First-principles data

Q: What does AM05 give for monoclinic ZrRuSi (space group Cc, monoclinic)?
A: The D(E) averaged from about 0.4 eV below to about 0.4 eV above E_F is 0.421 states/eV per atom.

Task: estimate the r²SCAN result for Ta replacing Hf in tetragonal HfTiCu (space group P4/mmm, tetragonal) (1/8 substitution).
Answer: D(E) averaged from about 0.4 eV below to about 0.4 eV above E_F 0.684 states/eV per atom